At the transition-state theory on ωB97M-V//r2SCAN+rVV10 level, the reaction HfCl4 → HfCl3* + Cl* at a full inhibitor layer of aniline (bound by aniline → C6H6N* + H*; 1.4 per nm²), less one molecule per cell, on dried non-crystalline SiO2 featuring exposed, strained Si sites and free OH groups at an areal density of 1.4 nm⁻² (1.45 nm² supercell, gas pressure 10 Pa) (remark: not checked against measurements; one patch of a glass that a learned potential made; the slab has a lower form; with estimated vibrations) shows a log10 of the site-normalized net reaction rate in s⁻¹ at 150 °C, with competing channels neglected of 4.2, a log10 of the site-normalized net reaction rate in s⁻¹ at 250 °C, with competing channels neglected of 4.1 and a log10 of the site-normalized net reaction rate in s⁻¹ at 350 °C, with competing channels neglected of 4.1.